{"compound": "HfZrN2", "space_group": "P4/mmm, No. 123", "system": "Se_N defect (next to 4 Hf and 2 Zr), 1 out of 16", "method": "PBEsol", "substitution energy [eV]": 4.82}
{"compound": "ScNb3Re2", "space_group": "Cm", "system": "Mg substituting for Sc, 1 in 6", "method": "PET-OMat-S (machine-learned potential)", "substitution energy [eV]": 1.27}
{"compound": "PtPd2", "space_group": "P-3m1, No. 164", "system": "Cu_Pt defect, 1 out of 9", "method": "MACE-MPA-0 (machine-learned potential)", "substitution energy [eV]": -0.16}
{"compound": "Hf2TiSe6", "space_group": "P-3m1, No. 164", "system": "Sc_Ti defect, 1 out of 4", "method": "PBE", "remark": "doubtful: it includes the strain energy of another functional's geometry", "substitution energy [eV]": -0.80}
{"compound": "LiFeP", "space_group": "P4/nmm", "system": "Pt substituting for Fe, 1 in 8", "method": "PET-OMat-S (machine-learned potential)", "substitution energy [eV]": 0.08}
{"compound": "WMo3N4", "space_group": "P-6m2, No. 187", "system": "O_N defect (next to 3 Mo and 3 W), 1 out of 16", "method": "PBEsol", "substitution energy [eV]": -0.05}
{"compound": "Pt4GeSi", "space_group": "C2/m, No. 12", "system": "In_Si defect, 1 out of 4", "method": "revPBE", "remark": "doubtful: it includes the strain energy of another functional's geometry", "substitution energy [eV]": 1.74}
{"compound": "titanium mononitride", "space_group": "I4/mmm, No. 139", "system": "F_N defect, doped at 1 in 16, biaxially strained by +0.75% in the (001) plane", "method": "PBEsol", "substitution energy [eV]": -0.35}